compound  case  method  remark  result
Si(110) covered with hydrogen except at the reacting site  band of the Si-H stretch of SiH bonded to three Si (2 modes per cell) at the reacting site after the step Cl* + H* → HCl(g) (at two bonded surface atoms (Si-Cl and Si-H)), lateral cell size 1.3 nm²  r2SCAN+rVV10  not checked against measurements; this method's intensities are noisy on Si and Ge, and weak ones by twofold or more; the product may have lower forms  out-of-plane IR intensity per cell 20 km/mol
(101) surface of α-cristobalite SiO$_2$ with 4.9 Q³ silanols/nm²  band of the O-H stretch of OH bonded to Si (one mode per cell) at the reacting site after the step O-H* + SiMe3Cl → O-SiMe2Cl* + CH4, lateral cell size 1.6 nm²  DFT-PBEsol  not checked against measurements; the product may have lower forms; rough, from few k-points  infrared intensity per cell, sum of the two in-plane polarizations 230 km/mol